Calculations on P-4m2 CdZnTe2(001) [zincblende (100)] on P4/nmm BaHfN2(001) with r²SCAN+rVV10 with HSE06 band edges yield a valence offset (film less substrate) of -0.07 eV and a conduction offset (film less substrate) of -0.68 eV.
With DFT-r2SCAN, we obtain for a crystalline Zr3Ta gate on a-HfO2, interfacial oxygen 2 nm⁻² (remark: a learned potential made the glass; this method failed its lab check) an effective work function of 3.609 eV.